First-principles data

compound, system, theory, remark, energy barrier for permeation from the gas phase to the highest saddle point on the most favourable path through the glass [eV], "diffusion activation energy E_D (maximum along the most favourable pathway through the glass, measured from the most stable site) [eV]"
a-Zr₂Al₂O₇, "one triplet O2 molecule, at one supercell's bottleneck, with a closest O–Al contact of 1.89 Å and its centre 1.18 Å from the nearest atom of the empty host", r2SCAN on r2SCAN+rVV10 geometries, "not checked against measurements; a learned potential made the glass; bonds of the glass change; the search can miss sites where the gas takes an electron or reacts; for the intact gas, which may also react with the glass; the gas is partly an ion, which semilocal DFT favours; some of the gas's spin passes to the glass; a lower path may be missing", 5.35, 3.46